Calculated properties

Q: What does PET-OMat-S (machine-learned potential) give for AlAsCr2 [P21, no. 4] (+3% (100) biaxial strain)?
A: The strain energy per atom is 16.55 meV atom⁻¹ and the average in-plane normal stress (+ tensile, − compressive) is 6.216 GPa.

Q: What does DFT-PBE give for CuPt-ordered GaAlAs2 [R3m]?
A: The length of lattice vector a is 4.060 Å, the cell parameter along the c axis is 19.88 Å, the ρ is 4.328 g/cm³, the average distance from each atom to its closest neighbor is 2.484 Å, the distance from aluminum to the closest atom in its first coordination shell is 2.481 Å and the maximum first-shell Al–neighbour separation r_max is 2.483 Å.

Task: estimate the PW91 result for BaCaO6Ti2 [Pm, no. 6] (external pressure of 12 GPa).
Answer: effective mass of electrons 0.56 m₀

Task: estimate the DFT-PBE result for manganese(II) selenide (MnSe) [R-3m, no. 166] (-2% (0001) biaxial strain).
Answer: total magnetic moment per atom 0.00 Bohr magnetons per atom